Simulation summary

[HSE06] monoclinic HfO2 [P21/c], C on O's site next to Zr on Hf's site: binding energy (positive if they attract) (C_O(+4) + Zr_Hf(0) → C_O–Zr_Hf(+4)) = 0.04 eV, binding energy (positive if they attract) (C_O(+3) + Zr_Hf(0) → C_O–Zr_Hf(+3)) = 0.05 eV, binding energy (positive if they attract) (C_O(+1) + Zr_Hf(0) → C_O–Zr_Hf(+1)) = 0.11 eV, binding energy (positive if they attract) (C_O(-2) + Zr_Hf(0) → C_O–Zr_Hf(-2)) = 0.11 eV